AlN, molybdenum dopant on an aluminum site, charge 0, spin 1/2, about Cs symmetry, nucleus: Mo with 5 N at 1.98 to 2.63 Å, part of the defect and with the most spin by PBEsol on HSE06 geometries (remark: not checked against measurements; the ground state is unsure) -> C_Q(⁹⁵Mo) -3.96 MHz